DFT results

[hybrid DFT (HSE06)] Pd15AgSn4 (P4/mmm): enthalpy of formation = -0.55 eV/atom